KFeSe2 in C2/c / r2SCAN+rVV10 / root mean square displacement (RMSD) of Se along the crystallographic a axis at 298 K: 0.144 Å / r.m.s. amplitude of vibration of selenium parallel to the b axis at 298 K: 0.144 Å / rms displacement of Se along c at 298 K: 0.122 Å